Computed values

HSE12s predicts that a (110)-oriented film of Zr-Nb-Ag compound Zr2NbAg (about 7 Å thick, with Au for the outermost Ag) has a work function of 4.19 eV.
optB88-vdW gives Ir1 La2 O2 P2 Ru1 (space group #115) a density of states within about 0.4 eV of the Fermi level of 0.177 states/eV per atom.